{"compound": "KAuSe", "space_group": "Cmcm", "system": "(010) face, 4.1 Å thick film", "method": "optPBE-vdW", "ionisation energy [eV]": 3.88}
{"compound": "Ba₂InO₃Br", "space_group": "P4/nmm", "system": "(100) face, 10.6 Å thick film", "method": "TASK", "ionisation energy [eV]": 4.57}
{"compound": "BiRhBr₆", "space_group": "C2", "system": "2D sheet, 2-layer-thick film", "method": "HSE06+D3", "ionisation energy [eV]": 7.14}
{"compound": "AgHS", "space_group": "Ama2", "system": "(110) face, 4.3 Å thick film", "method": "DFT-LDA", "ionisation energy [eV]": 5.33}
{"compound": "CuBiO₃", "system": "(001) surface slab, thickness: approx. 13 Å, indexing: ordered cell, substitution: P for outermost Bi", "method": "DFT (PBEsol)", "ionisation energy [eV]": 6.66}
{"compound": "BiSb2GaSe6", "system": "neutral Sb vacancy (5-fold site) in a sheet, 20-atom cell", "method": "GAM", "remark": "doubtful", "ionisation energy [eV]": 5.29}
{"compound": "BaInTaO₅", "space_group": "C2/c", "system": "(110) face, 11.0 Å thick film", "method": "HSE12s", "ionisation energy [eV]": 6.50}
{"compound": "Ca₂Zr₃O₈", "space_group": "C2/m", "system": "(100) face, 10.5 Å thick film", "method": "DFT (PBEsol)", "ionisation energy [eV]": 4.47}
{"compound": "TmVO4", "space_group": "I41/amd", "system": "(100) surface, 3.5 Å film", "method": "r2SCAN meta-GGA", "ionisation energy [eV]": 7.08}
{"compound": "Na₂PdCl₆", "space_group": "R-3", "system": "2D sheet, 1 layer thick", "method": "r2SCAN+D3(BJ)", "ionisation energy [eV]": 8.22}
{"compound": "Ag₂HgGeSe₂Te₂", "space_group": "Fmm2", "system": "(110) face, 9.2 Å thick film", "method": "r2SCAN+rVV10", "ionisation energy [eV]": 5.42}
{"compound": "AlNbO₄", "space_group": "P2/c", "system": "(001) face, 7.3 Å thick film", "method": "HSE06 hybrid DFT", "ionisation energy [eV]": 7.65}
{"compound": "YFBr2", "system": "Te substituting for Br in a sheet, 1 in 18", "method": "DFT-LDA", "ionisation energy [eV]": 6.58}
{"compound": "Bi₃Sb₃S₂Te₇", "space_group": "P1", "system": "2D sheet, 2-layer-thick film", "method": "r2SCAN+D3(BJ)", "remark": "doubtful", "ionisation energy [eV]": 4.93}
{"compound": "In₂ZrI₆", "space_group": "R-3", "system": "2D sheet, 4-layer-thick film", "method": "r2SCAN+rVV10", "ionisation energy [eV]": 5.72}
{"compound": "AgF₂H", "space_group": "R-3m", "system": "(11-20) face, 3.7 Å thick film", "method": "DFT (PBEsol)", "ionisation energy [eV]": 6.43}
{"compound": "Cs2CuAuCl6", "space_group": "I4/mmm", "system": "(100) surface, 7.1 Å film", "method": "optB88-vdW", "ionisation energy [eV]": 6.24}
{"compound": "TlCdSb", "space_group": "Pnma", "system": "(010) face, 9.9 Å thick film", "method": "r2SCAN+SOC", "ionisation energy [eV]": 4.25}
{"compound": "PdTl₂Br₂Cl₄", "space_group": "I4/mmm", "system": "(100) face, 10.4 Å thick film", "method": "r2SCAN meta-GGA", "ionisation energy [eV]": 7.22}
{"compound": "SnZrS₃", "space_group": "Pnma", "system": "(010) face, 3.7 Å thick film", "method": "DFT-LDA", "ionisation energy [eV]": 6.32}
{"compound": "RbCl₂", "space_group": "I4/mmm", "system": "(100) face, 4.5 Å thick film", "method": "TASK", "ionisation energy [eV]": 6.51}
{"compound": "CdZn4Se3Te2", "space_group": "Imm2", "system": "(010) surface, 4.2 Å film", "method": "DFT (PBEsol)", "ionisation energy [eV]": 5.13}
{"compound": "ScCuOS", "space_group": "R-3m", "system": "(11-20) face, 5.4 Å thick film", "method": "HISS", "ionisation energy [eV]": 5.19}
{"compound": "Be₂Zn₃SSe₄", "space_group": "Cm", "system": "(010) face, 7.6 Å thick film", "method": "HISS", "ionisation energy [eV]": 6.83}